Calculated properties

Compound & Space group & Case & Theory & Remark & Isotropic ⁹⁹Tc hyperfine coupling a [MHz] & Axial ⁹⁹Tc hyperfine coupling b (A∥ = a + 2b) [MHz] \\
\hline
InGaZnO4 & P2/m & Tc on Ga's site, Ga and Zn ordered in rows, charge +2, spin 1, about Cs symmetry, nucleus: Tc with 5 O at 1.78 to 2.10 Å, part of the defect and with the most spin & DD-PBE0 on HSE06 geometries & transition-metal guests' couplings missed their lab check; the orbital term is left out, and may be large & -337 & 65.6 \\